{"formula": "AgGaTeSe", "sg": "Cc", "case": "(11-1) surface, ending in Te over Ga, from the bulk band edges", "xc": "r2SCAN+rVV10", "ionization energy [eV]": 5.26}
{"formula": "Cu5Sc5O13 (copper scandium oxide)", "sg": "P1, triclinic", "case": "(2 1 1) slab, O termination above O and 3 O, from the bulk band edges", "xc": "r²SCAN", "ionization energy [eV]": 5.39}
{"formula": "ordered Cd0.5Zn0.5Se(1 1 2) slab", "sg": "P-4m2, tetragonal", "case": "Se termination above CdZn, from the bulk band edges", "xc": "HSE06", "ionization energy [eV]": 6.19}
{"formula": "zinc metasilicate(1 0 0) slab", "sg": "Ibam, orthorhombic", "case": "a half-occupied layer of Zn termination above 2 O, from the bulk band edges", "xc": "r²SCAN", "ionization energy [eV]": 6.85}
{"formula": "thoreaulite (SnTa2O6)", "case": "(0 0 1) slab, O termination above O and O, from the bulk band edges", "xc": "r²SCAN", "ionization energy [eV]": 6.65}
{"formula": "Rh2O3(III)-type indium(III) oxide(0 0 1) slab", "case": "O termination above In and O, from the bulk band edges", "experiment": "In2O3 (Ia-3): ionisation energy 8.15 eV", "xc": "r²SCAN", "ionization energy [eV]": 6.40}
{"formula": "Na2Zn(OH)4", "sg": "P21/c", "case": "(10-1) surface, ending in NaO over H, from the bulk band edges", "xc": "r²SCAN", "ionization energy [eV]": 5.60}
{"formula": "TbBi2O4Br", "sg": "P4/mmm", "case": "(114) surface, ending in BiO2 over TbBr, from the bulk band edges", "xc": "r²SCAN", "remark": "4f levels left out", "ionization energy [eV]": 5.69}
{"formula": "ordered Hf0.875Zr0.125O2(0 0 1) slab", "sg": "P1, triclinic", "case": "2 O termination above 2 O, 2 Hf, 2 Hf, 2 O, 2 O, 2 O, 2 O and HfZr, from the bulk band edges", "xc": "HSE06", "ionization energy [eV]": 8.79}
{"formula": "SrCa(CO3)2(0 1 0) slab", "sg": "Pmc21, orthorhombic", "case": "O termination above C, from the bulk band edges", "xc": "HSE06", "ionization energy [eV]": 7.95}
{"formula": "Bi3O2Se3(1 0 0) slab", "sg": "I4/mmm, tetragonal", "case": "Bi3O2Se3 termination above Bi3O2Se3, from the bulk band edges", "xc": "r2SCAN+rVV10", "ionization energy [eV]": 4.62}
{"formula": "HfTi2Pt4Sb4 (hafnium titanium platinum antimonide)", "sg": "I-42m, tetragonal", "case": "(1 0 1) slab, Sb termination above Pt, from the bulk band edges", "xc": "HSE06", "ionization energy [eV]": 5.14}